First-principles data

Co2 Fe2 Mn1 Ni7 in No. 10 / MEAM (force field) / volume per atom: 11.3 Å3/atom